compound & case & functional & remark & result \\
\hline
gaseous Co(CO)(NO)(SMe2) & name: carbonyl(dimethyl sulfide)(nitrosyl)cobalt & B2GP-PLYP-D3(BJ)//ωB97X-D3(BJ) & not checked against measurements & adiabatic electron affinity (EA_a) 0.41 eV \\
gaseous Zr(NHMe)4 & name: tetrakis(methylamido)zirconium & B2GP-PLYP-D3(BJ)//ωB97X-D3(BJ) & not checked against measurements; more diffuse functions might bind the anion more; the ion is at best metastable & adiabatic electron affinity (EA_a) -0.55 eV; vertical detachment energy of the anion 0.17 eV \\